First-principles data

SnGe2C4Si [No. 82] by vdW-DF3-opt1 (remark: doubtful: it includes the strain energy of another functional's geometry) => ΔE_mix vs. I-4 SnGe6Si and I-4 SnC6Si -144.8 meV per atom